DFT results

We ran BLYP on ZrAuAgK2Te4 in C222 and found that its formation energy per atom is -0.85 eV/atom. When NaGeP in P63mc is calculated with PET-OMAD-S (machine-learned potential), the formation energy per atom is -0.30 eV/atom. When ordered Hf0.5Ti0.5PtSe4 in C2 is calculated with r2SCAN+D3(BJ) (remark: doubtful: it includes the strain energy of another functional's geometry), the formation energy per atom is -0.86 eV/atom. We ran r2SCAN on Al3RuHf2 in P63/mmc and found that its formation energy per atom is -0.66 eV/atom.